DFT results

According to DFT-PBE, PdP2 (space group C2/c) (on the lattice of NiP2) has a theoretical smallest direct gap of 0.589 eV.